Mn2FeAl (P4/mmm, no. 123) was studied in HISS (remark: doubtful: it relaxed to a cell whose proportions differ from the given one's by over 8%), where its calculated band gap equals 0.00 eV.
Within DFT-PBEsol, In2Ge2O7 (C2/m) (on the lattice of Y2Ge2O7) is found to have a lowest optical phonon at the zone centre (negative if imaginary) of 48.99 cm⁻¹, a mean electronic relative permittivity of 4.299 and a long-wavelength refractive index (mean over directions) of 2.073.
CdHgSeTe (R3m, no. 160) ((0001) in-plane biaxial strain of +3%, no out-of-plane cell relaxation) was studied in hybrid DFT (HSE06), where its calculated band gap equals 0.18 eV.
Within hybrid DFT (HSE06), AuPd4 (I4/mmm) is found to have a formation energy of -0.03 eV/atom.
FrNaCuPo2 (I-4m2, no. 119) was studied in hybrid DFT (HSE06), where its formation energy equals -0.48 eV/atom.
AcZn2VN4 (I-42m, no. 121) (+2% axial strain along [001] at fixed cross-section) was studied in DFT-PBEsol (remark: without LO-TO splitting), where its highest zone-center phonon frequency equals 771 cm-1.
SrLi2Al3 (P6/mmm, no. 191) was studied in PET-MAD-S 1.6 (machine-learned potential) (remark: without LO-TO splitting), where its highest zone-center phonon frequency equals 424 cm-1.
V2S5 (C2/c) (on the lattice of Ta2S5) was studied in DFT-PBEsol (remark: without LO-TO splitting), where its highest zone-center phonon frequency equals 422 cm-1.
Within DFT (r2SCAN), Bi2In2S5O (P1, no. 1) ((010)-plane biaxial strain: -0.75%) is found to have an energy relative to the unstrained cell of 0.781 meV/atom and a mean in-plane stress, positive in tension of -0.716 GPa.
Within DFT (r2SCAN), Cu2ZnSnSeSTe2 (Cm, no. 8) (remark: without LO-TO splitting) is found to have a highest zone-center phonon frequency of 284 cm-1.
Within DFT (LDA), InGaO3 (R3c, no. 161) ((0001)-plane biaxial strain: +0.75%) is found to have a calculated band gap of 1.55 eV. In the lab, unstrained InGaO3 (β-Ga2O3 type, C2/m) shows a band gap of 3.3 eV (approximate).
Ta3W2Mo (Cmmm, no. 65) was studied in PET-OMat-S (machine-learned potential), where its transverse speed of sound in a polycrystal equals 2.161 km/s and its elastic Debye temperature equals 281.3 K.
Heusler Co2MnGa (+1.5% axial strain in the [111] direction) was studied in hybrid DFT (HSE06) (remark: doubtful), where its energy relative to the unstrained cell equals 2.181 meV/atom and its uniaxial stress, positive in tension equals 3.496 GPa.
Within DFT (LDA), Ti2WZn (Fm-3m, no. 225) is found to have a density of states within about 0.2 eV of the Fermi level of 0.962 states/eV per atom and a mean Fermi velocity of 3.100 10⁵ m/s.
Within DFT-PBEsol, YCo2BSi (I4mm, no. 107) (cell parameters taken from ScCo2BSi) is found to have a resistivity times mean free path, ρλ (along c) of 7.393 10⁻¹⁶ Ω m².
Within r2SCAN+rVV10, Sn2SSe3 (P-3m1, no. 164) is found to have a volume of 25.6 Å³/atom.
Pd3Ge (Pm-3m, no. 221) was studied in hybrid DFT (HSE06), where its calculated band gap equals 0.00 eV.
MnHgSe2 (R-3m, no. 166) was studied in DFT-PBEsol (remark: without LO-TO splitting), where its highest zone-center phonon frequency equals 294 cm-1.
CsVOBr3Cl (P1, no. 1) was studied in rVV10, where its formation energy equals -1.69 eV/atom.
Within hybrid DFT (HSE06), Rb2SrMgBi2 (P-4m2, no. 115) is found to have a density of 4.645 g/cm³, a mean distance to the nearest neighbour of 3.438 Å, a lattice constant a of 5.324 Å, a lattice constant c of 8.840 Å and a mean distance from the Rb site to its 13 nearest neighbours of 4.191 Å.
Within SevenNet-0 (machine-learned potential), RhCu2Ga (P4/mmm) is found to have an elastic constant C44 of 39.89 GPa, a Poisson's ratio (Hill average) of 0.407, a longitudinal speed of sound in a polycrystal of 4.586 km/s, a transverse speed of sound in a polycrystal of 1.812 km/s and an elastic Debye temperature of 260.0 K.
Within HISS, K2TeS2 (Cmc21, no. 36) (cell parameters taken from Rb2TeS2) is found to have a lowest optical phonon at the zone centre (negative if imaginary) of 29.37 cm⁻¹.
β-Ti3Au was studied in r2SCAN+SOC, where its density of states within about 0.2 eV of the Fermi level equals 0.890 states/eV per atom.
Within r2SCAN+rVV10, ε-iron ((11-20)-plane biaxial strain: +1.5%) is found to have a density of states within about 0.2 eV of the Fermi level of 1.209 states/eV per atom, a mean Fermi velocity of 3.717 10⁵ m/s, an energy relative to the unstrained cell of 9.229 meV/atom and a mean in-plane stress, positive in tension of 9.726 GPa.